Calculated properties

Ta4N5 (I4/m, tetragonal), Si_i defect
functional: optB86b-vdW on r2SCAN geometries
remark: not checked against measurements
dissolution energy of Si, referenced to bulk Si: 2.37 eV

WSi2 (I4/mmm, tetragonal), Al_i defect
functional: optB86b-vdW on r2SCAN geometries
remark: not checked against measurements; may not be converged with the cell's size; it pushes an atom of Si off its site
dissolution energy of Al, referenced to bulk Al: 5.65 eV